DFT results

Mg2AgAuAs2 (Pm, no. 6) by r2SCAN → occupation n_4p per As atom 4.4, EF-referenced center of mass of the occupied As 4p partial DOS -3.73 eV